Within GGA-PBE, IrRu3 (space group Imm2) (remark: doubtful: it includes the strain energy of another functional's geometry) is found to have a mixing energy relative to Ru and Ir in the P63/mmc structure of -63.85 meV/atom.